crystal & case & method & remark & result \\
\hline
SiH3Cl(ads) → SiH2Cl(ads) + H(ads) on Si-terminated IrSi(011), axes b < a < c, at an F precoverage of 5.1 nm⁻² & 1.57 nm² cell & rev-vdW-DF2 & this method missed its lab check on clean surfaces' barriers; the clean surface's value is doubtful & transition-state energy relative to that on the clean surface, both referenced to the gas phase -0.11 eV \\
CpMo(CO)3H/NH3/H2 thermal ALD process for Mo on Mo(110) & doses: 10 Pa for 2 s then 100 Pa for 10 s then 100 Pa for 10 s, with 5 s purges & a mean-field microkinetic model on optB88-vdW//rev-vdW-DF2 (worse than guessing on published processes) & this model missed its lab check; the model has no sink for the precursor's carbon, so any that stays limits growth; no growth of Mo, with solid C favoured; that may be false, as this functional puts deposition too far uphill; not yet steady & net Mo GPC at 400 °C 0.061 atoms/nm² \\